First-principles data

r2SCAN+rVV10//rev-vdW-DF2 run on cyclo[CCH2CH2CH(O)CHCH2CH2CH]* + * → cyclo[CCH(O)CH2CH2CCHCH2CH2]* + H* over Ru(0001) (remark: not checked against measurements) finished: reaction energy at infinite separation of the adsorbed species = -0.15 eV